First-principles data

Crystal  Space group  Case  Functional  Remark  Base-10 logarithm of the number of vacancies per host atom needed to bind half of the phosphorus atoms at 100 °C  Base-10 logarithm of the number of vacancies per host atom needed to bind half of the phosphorus atoms at 400 °C  Base-10 logarithm of the number of vacancies per host atom needed to bind half of the phosphorus atoms at 800 °C
cubic CoSi<sub>2</sub> (cobalt silicide)  Fm-3m  P bound to the Co vacancy  PBEsol on rescaled r2SCAN geometries  not checked against measurements  -22.4  -12.3  -7.7
cubic AuAl<sub>2</sub> intermetallic  Fm-3m  P bound to the Au vacancy  PBEsol on rescaled r2SCAN geometries  not checked against measurements; the lowest interstitial has a host atom off its site, which may take a high barrier to reach; in the undisturbed crystal it would dissolve less, bind to vacancies more strongly and perhaps move faster  -44.9  -24.7  -15.4